{"formula": "orthopyroxene-type manganese metagermanate", "xc": "LAK", "spin magnetic moment of Mn [μ_B]": 4.20, "measured": "ordered moment = 4.04 μB (orthopyroxene (enstatite type), for Mn, 4.2 K, second Mn sublattice, neutron diffraction)"}
{"formula": "Mn3Si", "sg": "Fm-3m", "xc": "OFR2", "spin magnetic moment of Mn [μ_B]": 2.45, "measured": "ordered moment = 0.19 μB (DO3, for Mn, A,C site)"}
{"formula": "tetragonal spinel zinc manganite", "xc": "SCAN", "spin magnetic moment of Mn [μ_B]": 3.20}
{"formula": "cubic thallium manganese chloride", "xc": "HSE06 hybrid DFT", "spin magnetic moment of Mn [μ_B]": 4.47, "measured": "TlMnCl3 (phase not stated): ordered moment = 4.7 μB (for Mn, 4.2 K, neutron diffraction)"}